* hexagonal Al<sub>2</sub>Pt<sub>3</sub>Sr (space group P6/mmm, No. 191): r2SCAN bulk modulus K 140 GPa
* wurtz-stannite CdAg<sub>2</sub>SiS<sub>4</sub>: r2SCAN+rVV10 bulk modulus K 64 GPa
* monoclinic Mg<sub>4</sub>Cu<sub>8</sub>Ge<sub>4</sub>Te<sub>15</sub>Cl (space group Cm, No. 8): PBEsol bulk modulus K 46 GPa
* tetragonal MgCaSb (space group P4/nmm, No. 129): PBEsol bulk modulus K 42 GPa
* triclinic LuSeO<sub>3</sub>F (space group P-1, No. 2), treated as non-magnetic: r2SCAN bulk modulus K 41 GPa
* monoclinic ordered TiGe<sub>0.0625</sub>Si<sub>1.9375</sub> (space group C2, No. 5): r2SCAN bulk modulus K 148 GPa
* orthorhombic Zn<sub>3</sub>IrSr<sub>4</sub> (space group Pmm2, No. 25): PBEsol bulk modulus K 32 GPa
* AgAsO3 (space group C2/c): r2SCAN bulk modulus K 49 GPa
* monoclinic ordered Na<sub>0.875</sub>Li<sub>0.125</sub>SrMnH<sub>6</sub> (space group Cm, No. 8): r2SCAN bulk modulus K 37 GPa
* tetragonal Ti<sub>2</sub>Sr<sub>2</sub>O<sub>5</sub> (space group P4/mmm, No. 123): r2SCAN bulk modulus K 141 GPa
* hexagonal Zr<sub>4</sub>CdN<sub>3</sub> (space group P6<sub>3</sub>/mmc, No. 194): r2SCAN bulk modulus K 173 GPa
* rhombohedral RuFe<sub>8</sub>Se<sub>15</sub> (space group R3, No. 146): r2SCAN bulk modulus K 125 GPa
* orthorhombic Nb<sub>5</sub>Ra<sub>5</sub>O<sub>17</sub> (space group Immm, No. 71): r2SCAN bulk modulus K 105 GPa
* perovskite YGaO3 (space group Pnma): r2SCAN+rVV10 bulk modulus K 206 GPa
* tetragonal Os<sub>2</sub>Ta<sub>3</sub> (space group I4/mmm, No. 139): r2SCAN bulk modulus K 276 GPa
* Sr2Pt5Cu5 (space group Cmmm): r2SCAN bulk modulus K 131 GPa
* Cs2SeS (space group Imm2): r2SCAN bulk modulus K 12 GPa
* cubic ordered In<sub>1.5</sub>Ga<sub>0.5</sub>O<sub>3</sub> (space group Ia-3, No. 206): r2SCAN bulk modulus K 177 GPa
* RuSi31B16P16 (space group C2): r2SCAN bulk modulus K 126 GPa
* orthorhombic InCdSbTe (space group Pmm2, No. 25): r2SCAN+rVV10 bulk modulus K 43 GPa
* monoclinic Mn<sub>3</sub>WB<sub>4</sub> (space group Pm, No. 6): r2SCAN bulk modulus K 255 GPa
* GaCrO3 (space group R-3): r2SCAN+U bulk modulus K 234 GPa
* rhombohedral ThCaSb<sub>2</sub> (space group R-3m, No. 166): r2SCAN+rVV10 bulk modulus K 54 GPa
* tetragonal Bi<sub>2</sub>La<sub>2</sub>Ca (space group P4/mbm, No. 127): r2SCAN bulk modulus K 48 GPa